Calculated properties

compound, symmetry, system, functional, remark, result
shorted metal-ferroelectric-metal structure of Pca2_1 Hf0.5Zr0.5O2(001) with Ti-terminated TiN(111) as top and bottom electrodes, -, "8 cation planes thick, ordered alloy, rock-salt TiN strained to fit the film, single domain, polarization counted from cubic fluorite, with Si in place of all the outermost cations at its top interface, polarized away from the top interface", PBEsol with a finer k-mesh on r2SCAN+rVV10 geometries, the same calculation in HSE06 missed its lab check; an interface reacted; the film became distorted at an interface, electron barrier (interface that the polarization points away from) 1.37 eV; electron barrier (interface that the polarization points toward) 0.24 eV; hole barrier (interface that the polarization points away from) 2.67 eV; hole barrier (interface that the polarization points toward) 3.80 eV
monoclinic HfO2, P21/c, "S on O's site next to Ti on Hf's site, charge +1, spin 1/2, on the O site with 3 Hf at a mean 2.08 Å, about C1 symmetry, nucleus: Ti with 6 O at 1.87 to 2.45 Å and 1 S at 2.32 Å, part of the defect, 2.32 Å from the atom with the most spin", HSE06, not checked against measurements; this charge is never the stable one, quadrupole coupling eQVzz/h of ⁴⁷Ti -36.8 MHz; field-gradient asymmetry η 0.60
cubic Sc2O3, Ia-3, "K on Sc's site, on the 8a site with 6 O neighbours at a mean 2.12 Å, with the pure elements as reservoirs", rev-vdW-DF2 with HSE06 band edges, not converged with the cell's size; not checked against measurements, formation energy with Fermi level in mid gap 6.72 eV; most stable charge with Fermi level in mid gap -2 e
the reaction SiH2I2* → SiH2I* + I* on Si-terminated C54-TiSi2(111) precovered with 5.9 I per nm², -, 1.36 nm² cell, optB88-vdW//rev-vdW-DF2, the same calculation in rev-vdW-DF2 missed its lab check on clean surfaces' barriers; the layer has a lower arrangement that the search missed; the surface itself rearranges, activation barrier from the adsorbed reactant 1.49 eV; energy of the transition state relative to the gas-phase reactant 0.83 eV
polar orthorhombic (Pca21) ZrO2 with Sc on 12.5% of the cation sites and compensating vacancies on 3.12% of the O sites, -, "(001) film at +2% biaxial strain, one quasi-random Zr28Sc4O62 cell", PBEsol, not checked against measurements; the polar phase is strongly distorted, lattice constant a 5.323 Å; lattice constant b 5.154 Å; lattice constant c 5.032 Å
H3PO4-facilitated rupture of the Si–N linkage SiF2-NH by H2O in a cyclic SiF2NH(SiH2NH)3 cluster model of silicon nitride under aqueous conditions, -, "associative attack at 1 molar etchant, with 3 more water molecules included explicitly", ωB97M-V/C-PCM//B3LYP-D4, this method missed its lab check; ωB97M-V's Si-N barriers are far below those from measured etch rates, "Gibbs energy barrier at 25 °C (largest rise from the reactants or any minimum reached first) 92.9 kJ/mol; log10 of the Eyring rate per bond in s⁻¹ (25 °C, 1 mol/L of etchant) -3.5"
CCC* dissociation into C2* and C* on the Co/Si-terminated CoSi2(110) surface, -, -, harmonic transition-state theory on rev-vdW-DF2, this method missed its lab check on barriers, "log10 of the forward rate constant in s⁻¹ (200 °C) -6.3; log10 of the forward rate constant in s⁻¹ (300 °C) -2.9; log10 of the forward rate constant in s⁻¹ (400 °C) -0.5; log10 of the backward rate constant in s⁻¹ (300 °C, per site at unit coverages) 2.0"
monoclinic zirconia, -, "Cl replacing O adjacent to Mg replacing Zr, charge 0, spin 1/2, on the O site with 3 Zr at a mean 2.09 Å, about C1 symmetry, nucleus: Cl with 1 Mg at 2.34 Å, 3 Zr at 2.49 to 3.26 Å and 1 O at 2.50 Å, part of the defect, 2.5 Å from the atom with the most spin", r2SCAN on HSE06 geometries, this charge is never the stable one; the isotropic part lacks core polarization; in a test radical the isotropic part was over 25% off the all-electron value, isotropic ³⁵Cl hyperfine coupling a 47.8 MHz; axial ³⁵Cl hyperfine coupling b (A∥ = a + 2b) 21.6 MHz
oxidation by aqueous H2SO5 of the Si–H bond in SiGe modeled as a SiH2(GeH3)–H cluster, -, "+3 explicit H2O, [preassociated etchant] = 1 M, one-step oxidation", ωB97M-V/SMD//B3LYP-D4, "this method missed its lab check; probably too high, as this functional overestimates saddles with a long O-O bond", "Gibbs energy of the transition state relative to the separated reactants (Si-O forms, H-O forms, Si-H breaks, O-O breaks and 2 H transfers, 25 °C) 145.8 kJ/mol"
alpha-Al2O3, R-3c, "Cl on O's site next to F on O's site, in its lowest form at each charge", HSE06, its two charges lie on unlike sites or axes; not checked against measurements, transition level above the valence band top at a hydrostatic volume change of -1.5% (0/-2) 7.723 eV; transition level above the valence band top at a hydrostatic volume change of +1.5% (0/-2) 7.499 eV; transition level above the valence band top at -2% biaxial strain in the (001) plane (0/-2) 7.808 eV; transition level above the valence band top at +2% biaxial strain in the (001) plane (0/-2) 7.130 eV; transition level above the valence band top at -1% strain under uniaxial stress along [100] in the most favourable orientation (0/-2) 7.615 eV; transition level above the valence band top at +1% strain under uniaxial stress along [100] in the most favourable orientation (0/-2) 7.510 eV
Si-O bond breaking by HF(aq) in SiO2 modeled as a SiF3-OSi(OH)3 cluster, -, "associative attack at 1 molar etchant, with 4 more water molecules included explicitly", LC-ωPBE-D3(BJ)/SMD//B3LYP-D4, "this method missed its lab check; in ωB97M-V/SMD it lies below a neighboring minimum, so is no barrier from that side", "Gibbs energy of the third transition state relative to the separated reactants (H transfer, 25 °C) -3.5 kJ/mol"
SiO2 on (1-100)-oriented GaN, -, O atom (bonded to 1 Si at 1.58 Å and 1 Ga at 1.79 Å with an angle of 124°; 4.6 Å from the defect's centre; 0.6 Å into the amorphous SiO2 from the interface) at an O vacancy (charge 0; 1.4 Å into the amorphous SiO2 from the interface) in a stack, PBEsol ΔSCF on HSE06 geometries, atoms' shifts narrowly missed their lab check; one small model of the interface, core-level O 1s binding-energy shift (relative to the same atom without the defect) -0.07 eV; initial-state part of the O 1s shift (relative to the same atom without the defect) -0.05 eV; final-state (screening) part of the O 1s shift (relative to the same atom without the defect) -0.02 eV
clean Ta(110) single-crystal surface, -, "ordered monolayer of the phosphonic acid C4H11O3P (R-PO(OH)2 → RPO3H* + ½ H2, R = butyl)", BEEF-vdW on rev-vdW-DF2 geometries, "not checked against measurements; a small difference, which magnifies errors", "reaction energy per added molecule (on going from 4.35 to 5.21 per nm², negative if favourable) -0.9 eV"
4H-silicon carbide, "P63mc, No. 186", "Be replacing Si adjacent to O replacing C, 4H polytype, charge 0, on the C site with 4 Si at 1.88 to 1.90 Å and the Si site with 4 C at 1.88 to 1.89 Å, atom: Si with 3 C at 1.85 to 1.86 Å and 1 O at 1.86 Å, 1.9 Å from the defect", HSE06 ΔSCF on r2SCAN geometries, such values missed their lab check; the frozen core may make Si's shifts 10 to 20% too large, core-level Si 2p binding-energy shift (relative to the same site in the perfect crystal) 1.16 eV; core-level Si 2p binding-energy shift (relative to the mean over Si's sites in the perfect crystal) 1.14 eV
aqueous protolytic equilibrium [Co(C2H3O2)(H2O)5]²⁺ ⇄ [Co(C2H3O2)(OH)(H2O)4]⁺ + H⁺, -, "ligand, in any protonation state: acetate", DLPNO-CCSD(T)/CBS//B3LYP-D4 plus ωB97M-V/SMD solvation with no outer waters and a literature proton hydration energy, the same calculation in ωB97M-V/SMD missed its lab check; the method's mean absolute error on like measurements is 4.4 log units, pKa at 25 °C -2.5
O vacancy near the interface of SiO2 on both polar faces of 4H-SiC, -, "3.1 Å into the amorphous SiO2 from interface 1, the Si face, (0001), of 4H-SiC against SiO2, total charge 0, reaction: Si-Si + a free H atom → Si• + H-Si, or a bridge of H", RPBE, one path at one site in one model; the reactants have a lower arrangement; not checked against measurements, energy of the initial state relative to the neutral site alone and a free H atom 0.57 eV
beta-silicon nitride, -, "Ag replacing Si, charge -2, spin 1/2, about Cs symmetry, nucleus: Si with 4 N at 1.67 to 1.74 Å, 3.06 Å from the atom with the most spin", HSE06, the isotropic part lacks core polarization, isotropic ²⁹Si hyperfine coupling a 6.41 MHz; axial ²⁹Si hyperfine coupling b (A∥ = a + 2b) -1.98 MHz
gallium nitride (GaN), -, "B replacing Ga adjacent to B replacing Ga, charge +1, C1 symmetry, local vibrational mode: the 11th highest of 13 found about its light atoms, in a phonon gap", r2SCAN, "its lab check passed, but had no case like this; further local modes may be missing", isotope shift of the harmonic wavenumber (¹⁰B in place of ¹¹B at both of the defect's B) 4.9 cm-1
α-cristobalite SiO2(101) bearing 4.9 single silanols per nm² plus 2.5 added HCl per nm², -, "one impact of a neutral 50 eV Ar atom, incident along the normal, aimed at a point 0.1 Å from the highest Si atom, on a line that passes 1.16 Å from H 0.5 Å above the top and 0.81 Å from O 0.1 Å below the top, slab at 0 K, at the moment of the greatest force on the projectile", PBEsol on r2SCAN geometries, "not checked against measurements; one trajectory, not a mean", potential energy (relative to the slab at rest and the projectile far away) 11.50 eV
[Ce(H2PO4)2(H2O)7]²⁺(aq), -, "tricapped trigonal prismatic, singlet, ligand bound by 2 phosphoryl O, protonated at phosphoryl O ×4; ligand, in any protonation state: phosphate", ωB97M-V/SMD//B3LYP-D4 with 12 explicit outer waters, -, total intrinsic atomic orbital charge on the outer waters 0.76 e
bare MgO(100) surface, -, "surface Mg atom (bonded to 5 O; 2.2 Å below the adsorbate-free surface's top heavy atom) beside intact adsorbed Mo(CO)6, coverage 0.71 × 10¹⁴ cm⁻²", r2SCAN ΔSCF on r2SCAN+rVV10 geometries, "its lab check passed, but had no case like this; its calibration, in a metal, may not carry over; a bond of the surface opens", "core-level Mg 2p3/2 binding energy (from the vacuum level of the adsorbate-free surface, calibrated to one measured line) 53.60 eV"
"Ge(100)(2×1)-F, one F atop each dimer atom", -, "etch step (*Ge)GeF3 + Br(g) → *Ge• + GeBrF3(g) (Br• breaking the last Ge-Ge back bond; once the site has reacted with 2 F2), A = 1.28 nm² per surface cell", HSE06-D3(BJ)//r2SCAN+rVV10 with a ωB97M-V cluster correction, r2SCAN+rVV10 missed its lab check on barriers; a barrierless path may exist; any barrier to the etchant's arrival is left out; its electronic state is in doubt; semilocal DFT tends to lower or remove radicals' barriers; the saddle covers only a later part of the step, activation barrier (from the start of the path) -0.09 eV
hydrogen-terminated silicon (111) surface (one H per topmost atom) after replacing 0.9 hydrogen atoms per square nanometer with bromine, -, "recoil ejection of SiBr from the surface, SiBr group with 3 Si–Si bonds to the solid and its Si at 2.26 Å below the outermost atom, launched as a whole with 18.78 eV along the outward normal, 1.15 nm² surface cell, T = 0 K, single trajectory", r2SCAN molecular dynamics, -, rise of the SiBr (at 9.09 fs) 0.52 Å; rise of the SiBr (at 18.56 fs) 1.04 Å; rise of the SiBr (at 28.31 fs) 1.54 Å; rise of the SiBr (at 38.43 fs) 2.02 Å; rise of the SiBr (at 50.73 fs) 2.57 Å; rise of the SiBr (at 61.79 fs) 3.05 Å
"S-covered Ru(10-10) at a coverage of 13.1 S atoms/nm², starting from the clean surface", -, A = 0.92 nm² per surface cell, r2SCAN+rVV10, "a rebuilt layer, which a real surface needn't reach; r2SCAN+rVV10's magnetism here may be an artefact", number of broken back bonds in the cell 16
gas-phase protolysis Hf(N(CH3)2)3Cp + N2H4 → Hf(N(CH3)2)2(NH2NH)Cp + HN(CH3)2, -, -, PW6B95-D3(BJ)//ωB97X-D3(BJ), the same calculation in ωB97M-V missed its lab check on activation energies, "activation enthalpy at 298 K (from separated reactants, singlet path) 12.1 kJ/mol"
c-boron nitride, -, "B-on-N antisite, total magnetic moment 2 μB for q = 0 and 1 μB for q = -1", HSE06, the spin is unsure; such energies were too low in their lab check, vertical emission energy if radiative (electron capture at charge 0) 2.46 eV; vertical photoionization energy (electron release from charge -1) 3.98 eV; vertical emission energy if radiative (hole capture at charge -1) 1.81 eV; vertical photoionization energy (hole release from charge 0) 3.33 eV
gaseous TiCl4(NMe3), -, name: tetrachloro(trimethylamine)titanium, binary-encounter-Bethe (BEB) theory on G0W0 levels//ωB97X-D3(BJ), not checked against measurements, peak total electron-impact ionization cross section 28.6 Å²; electron energy at the peak of the ionization cross section 72 eV
interstitial H in amorphous In-Ga-Zn oxide (In:Ga:Zn = 1:3:6), -, "154-atom sample no. 7, Fermi level at the conduction band minimum, against ½H2", HISS, "a learned potential made the glass; the activation energy is too high, to judge by measurements", lowest formation energy plus long-range migration barrier (charge +1) 0.95 eV
Ni(tmeda)Cl2 adsorbed on Al-terminated NiAl(100), -, tmeda: tetramethylethylenediamine, RPBE//rev-vdW-DF2, "the same calculation in rev-vdW-DF2 missed its lab check on binding energies; may be bound too weakly, as this method favours another spin; some starts fell apart, so it may be short-lived", harmonic free energy of adsorption at 10 Pa (200 °C) -1.93 eV; harmonic free energy of adsorption at 10 Pa (300 °C) -1.66 eV; harmonic free energy of adsorption at 10 Pa (400 °C) -1.38 eV
cation-codoped polar orthorhombic HfO2 containing Sc (6.25% of cation sites) and W (3.12% of cation sites), -, "zero stress, one Hf29Sc2WO64 SQS supercell, coherent switching path through the t-phase", r2SCAN+rVV10, -, mean travel of the anions relative to the cations 0.569 Å; effective charge of an anion over its travel -1.95 e
Co(iPr-dad)2 adsorbed on Co/Si-terminated CoSi(100) precovered with 10.2 H per nm², -, "1.56 nm² cell, iPr-dad: 1,4-diisopropyl-1,4-diazabutadiene", rev-vdW-DF2, this method missed its lab check on clean surfaces; it binds differently on the clean surface, change in adsorption energy from the clean surface (positive if weaker) 0.86 eV
InAl3P4, "P-43m, No. 215", "Pb replacing In, atomically ordered alloy", HSE06, a lower state may be missing; a further charge may be stable; this method missed its lab check, highest stable charge 1 e; lowest stable charge -1 e